Computed values

CsAuF₆ (space group #166), -1% isotropic strain within the (0001) plane by PET-MAD-S 1.6 (machine-learned potential) -> lowest optical phonon at the zone centre (negative if imaginary) -63.06 cm⁻¹
Sc2PdCu2 (space group I4/mmm) by SevenNet-l3i5 (machine-learned potential) -> lowest optical phonon at the zone centre (negative if imaginary) 71.58 cm⁻¹